Simulation summary

## non-crystalline SiO2 bearing 4.1 fluorine atoms per nm², etch step (*O)2SiF2 + CF4(g) → (*O)SiF3 + *OCF3 (CF4 breaking the Si-O back bond; once the site has reacted with 1 HF), at the Si that starts bonded to F at 1.56, F at 1.57, O at 1.60 and O at 1.60 Å, whose 1.60 Å bond breaks, 1.45 nm² cell
r²SCAN+rVV10 results
remark: one patch of a glass that a learned potential made; one site of one small amorphous model; the surface is metastable, as it has a lower form; charges from the smooth valence density
net Bader charge on the atoms originating from the gas at the transition state: -0.02 e
total Bader charge Q of the gas-derived atoms in the adsorbed-product structure: -0.25 e